Simulation summary

Q: What does ωB97X-D3(BJ) give for the exchange reaction B(CH3)3(g) + SiCl(CH3)3(g) → BCl(CH3)2(g) + Si(CH3)4(g)?
A: The B-Cl distance (new bond in the first product) is 1.78 Å, the B-Cl Mayer bond order (new bond in the first product) is 1.27, the Hirshfeld charge on the B in the first product is 0.20 e, the Si-C distance (new bond in the second product) is 1.88 Å, the Si-C Mayer bond order (new bond in the second product) is 1.12 and the Hirshfeld charge on the Si in the second product is 0.39 e.